We ran DD-PBE0 on V_O in a-In-Ga-O (In:Ga = 3:1) (sample size 28 (sites that can act as electron traps), Fermi level at E_C) (remark: a learned potential made the glass; not checked against measurements) and found that its percentage of sites favoring the 0 charge state energetically is 39 %.